Calculated properties

initially clean TiN(100) in which N is replaced by 3 F, 1.4 per square nanometre, recoil ejection of TiF from the surface, 8.397 eV recoil of TiF as a whole along the outward surface normal, with 4 Ti-N and 1 Ti-F bonds to the surface and Ti 1.79 Å below the highest atom, 0.71 nm² cell, 0 K, single trajectory
functional: r²SCAN molecular dynamics
TiF center-of-mass kinetic energy along the surface normal at 10.41 fs: 7.70 eV
TiF center-of-mass kinetic energy along the surface normal at 22.28 fs: 6.13 eV
TiF center-of-mass kinetic energy along the surface normal at 35.51 fs: 4.31 eV
TiF center-of-mass kinetic energy along the surface normal at 50.51 fs: 2.83 eV
TiF center-of-mass kinetic energy along the surface normal at 70.16 fs: 1.86 eV
TiF center-of-mass kinetic energy along the surface normal at 92.61 fs: 1.33 eV